Calculated properties

Within MACE-MPA-0 (machine-learned potential), ordered Ga0.5Al0.5N [Pmc21, no. 26] is found to have a mean atomic volume of 11.2 Å^3/atom.

PdAuLiO2 [Imm2, no. 44] was studied in PBE, where its mean atomic volume equals 13.0 Å^3/atom.